Calculated properties

La$_2$AsTe (space group No. 123), spin-orbit: if heavy by the Boltzmann equation for a metal (r²SCAN, scaled by Ziman's formula, with PBEsol's spin-orbit correction) -> r2SCAN Ziman electron-phonon resistivity at 77 K, SOC-corrected where applicable 4.51 uOhm cm
AuSr$_2$Sb (space group No. 225), (331) surface plane by r²SCAN+rVV10 -> E$_{surf}$ 0.7 J/m2
beryllium silicate (space group No. 122), temperature: 300, mass of: Be, mass: 24.3 by Boltzmann equation in r²SCAN, with Be's mass set to 24.3 -> relative coherence contribution to the lattice thermal conductivity at 300 K (BTE, r2SCAN, one element's mass changed) 1.46 %, Γ$_{4ph}$/Γ$_{total}$ of heat-carrying phonons at 300 K (r2SCAN, BTE, mass of one element changed) 2.1 %, phonon MFP at 50% κ$_L$ accumulation at 300 K from the r2SCAN BTE with the atomic mass of one element modified 98.5 nm, r2SCAN phonon thermal conductivity in the a direction at 300 K from Boltzmann transport theory with one element's mass artificially altered 54.86 W/mK, b-axis lattice thermal conductivity at 300 K (BTE, r2SCAN) with the atomic mass of one element changed 54.86 W/mK, κ$_L$ along c at 300 K (r2SCAN BTE, mass of one atomic species changed) 52.17 W/mK
V$_7$SbO$_{20}$ (space group No. 1), (010) surface plane by r²SCAN+rVV10 (remark: may be polar) -> E$_{surf}$ 0.6 J/m2